DFT results

VCo2Si6 (P-3m1, No. 164) / revPBE / mean density of states in a window of roughly ±0.2 eV centred on EF 0.383 states/eV per atom
Re2S3Se (P3m1), on the lattice of W2S3Se / revTPSS / mean density of states in a window of roughly ±0.2 eV centred on EF 0.753 states/eV per atom / spin polarisation near the Fermi level 17.11 % / maximum spin magnetic moment on a single atom 0.342 Bohr magnetons
B1 GaP / MS2 / mean density of states in a window of roughly ±0.2 eV centred on EF 0.522 states/eV per atom / average band velocity magnitude at EF 8.018 10⁵ m/s / relative energy vs. the sphalerite-type polymorph 422.9 meV atom⁻¹
AuGaSSe (P3m1, No. 156), at the lattice parameters of AuAlSSe / r²SCAN / mean density of states in a window of roughly ±0.2 eV centred on EF 0.183 states/eV per atom / average band velocity magnitude at EF 2.725 10⁵ m/s
Sr2FeOsO6 (Fm-3m), -1.5% biaxial strain in the (111) plane / GGA-PBE (remark: doubtful) / mean density of states in a window of roughly ±0.2 eV centred on EF 0.708 states/eV per atom / strain energy Es 9.096 meV atom⁻¹ / ⟨σ∥⟩ (tension positive) -4.134 GPa
Sc2PCl (Fmmm, No. 69), under 9 GPa pressure / LDA / mean density of states in a window of roughly ±0.2 eV centred on EF 0.543 states/eV per atom
Ti3VAl2C2 (P3m1, No. 156), +2% equibiaxial strain in (0001), other strain components zero / TPSS / mean density of states in a window of roughly ±0.2 eV centred on EF 0.468 states/eV per atom
Ta3Ti2C5 (C2/m, No. 12), uniaxially strained by +0.75% along [010] / r²SCAN / mean density of states in a window of roughly ±0.2 eV centred on EF 0.286 states/eV per atom / strain energy Es 1.122 meV atom⁻¹ / longitudinal stress in uniaxial tension (+) or compression (−) 4.667 GPa
Mo2GeSi3 (Amm2), -0.8% uniaxial strain along [100] / GGA-PBEsol / mean density of states in a window of roughly ±0.2 eV centred on EF 0.101 states/eV per atom / strain energy Es 1.226 meV atom⁻¹ / longitudinal stress in uniaxial tension (+) or compression (−) -3.499 GPa
Pt4Ge3 (C2/m, No. 12) / GGA-PBEsol / mean density of states in a window of roughly ±0.2 eV centred on EF 0.390 states/eV per atom
Sc2MnS4Cl2 (I4/mmm), +2.25% shear strain between [110] and [001] / r2SCAN+rVV10 / mean density of states in a window of roughly ±0.2 eV centred on EF 0.569 states/eV per atom / maximum spin magnetic moment on a single atom 3.672 Bohr magnetons
Hf2Ti3SiCN3 (Imm2, No. 44), under 3 GPa pressure / GGA-PBEsol / mean density of states in a window of roughly ±0.2 eV centred on EF 0.401 states/eV per atom
GeSiCSn (Cm, No. 8), uniaxially strained by +1% along [001] / GGA-PBE / mean density of states in a window of roughly ±0.2 eV centred on EF 0.285 states/eV per atom
Co2CuAl2 (R-3m, No. 166), (0001)-plane biaxial strain: -1.2% / GGA-PBE / mean density of states in a window of roughly ±0.2 eV centred on EF 1.109 states/eV per atom / spin polarisation near the Fermi level -57.41 % / maximum spin magnetic moment on a single atom 1.309 Bohr magnetons / strain energy Es 4.105 meV atom⁻¹
LaNi3B2 (P6/mmm) / MS2 / mean density of states in a window of roughly ±0.2 eV centred on EF 0.712 states/eV per atom
PdPt (R-3m, No. 166) / r2SCAN+rVV10 / mean density of states in a window of roughly ±0.2 eV centred on EF 1.653 states/eV per atom / average band velocity magnitude at EF 3.758 10⁵ m/s